DFT results

When Ru4TaTi5 in P4/mmm, tetragonal is calculated with r²SCAN, the elastic constant C11 is 408 GPa, the elastic constant C12 is 113 GPa, the elastic constant C13 is 126 GPa, the elastic constant C33 is 340 GPa, the elastic constant C44 is 93.4 GPa and the elastic constant C66 is 81.0 GPa.